AlN in P6_3mc, ordered alloy with B substituting for 1 of 2 Al atoms, hexagonal wurtzite, P3m1-symmetric AlBN2 cell with no net charge, containing pure B (0001) atomic layers, stretched along [0001], free of lateral and shear stress
functional: DFT (r2SCAN)
volume change at 1% tensile strain: 0.7 %
volume change at 2.5% tensile strain: 1.7 %
volume change at 5% tensile strain: 3.6 %
volume change at 7.5% tensile strain: 5.4 %
volume change at 10% tensile strain: 7.4 %
volume change at 12.5% tensile strain: 9.5 %

GaN in P6_3mc, wurtzite, equibiaxial tensile strain in the (0001) plane, out-of-plane stress relaxed
functional: DFT (r2SCAN)
volumetric strain under a biaxial strain of 12%: 18.1 %
volumetric strain under a biaxial strain of 14%: 20.0 %
volumetric strain under a biaxial strain of 15%: 19.6 %
volumetric strain under a biaxial strain of 15.2%: 18.7 %
volumetric strain under a biaxial strain of 16%: 6.7 %

Si in Fd-3m, under a constant hydrostatic tension of 2 GPa, in shear on (111) along [11-2], other stresses relaxed, stress and strain counted from the hydrostatic state
functional: DFT (r2SCAN)
ΔV/V0 at shear strain γ = 21%: -1.4 %
ΔV/V0 at shear strain γ = 24.5%: -2.0 %
ΔV/V0 at shear strain γ = 28%: -2.8 %
ΔV/V0 at shear strain γ = 31.5%: -3.6 %
ΔV/V0 at shear strain γ = 35%: -4.5 %
ΔV/V0 at shear strain γ = 38.5%: -5.5 %

Ta in Im-3m, tensile axis ∥ [210], all other σij = 0
functional: DFT (r2SCAN)
volume change at 15% tensile strain: 4.7 %
volume change at 17.5% tensile strain: 5.3 %
volume change at 18.8% tensile strain: 5.5 %
volume change at 20% tensile strain: 5.4 %